Computed values

Calculations on a neutral Zr vacancy (14-fold site) in Zr3ZnN (Cmcm) (30-atom cell, from the pure elements) with PET-OMat-S (machine-learned potential) yield a defect formation energy of 3.11 eV.
Calculations on the In$_{\mathrm{Zn}}$ defect (next to 4 Hf, 4 Y and 3 Zn) in Zn$_{2}$Hf$_{3}$Y$_{2}$ (R3m) (1 of 8 replaced) with r2SCAN meta-GGA yield a D(E) averaged from about 0.4 eV below to about 0.4 eV above E$_{F}$ of 0.667 states/eV per atom.
With PET-MAD-S 1.6 (machine-learned potential), we obtain for AlZn$_{2}$Y$_{2}$ (P4/mbm) a wavenumber of the lowest-lying optical phonon at the Brillouin zone centre (negative if imaginary) of -65.69 cm^-1.
With DFT (PBEsol), we obtain for ordered TaPtSi$_{0.5}$Ge$_{0.5}$ (Pmn2$_{1}$) a D(E) averaged from about 0.4 eV below to about 0.4 eV above E$_{F}$ of 0.540 states/eV per atom and a ΔE$_{mix}$ vs. Pnma TaPtSi and Pnma TaPtGe of 1.913 meV atom⁻¹.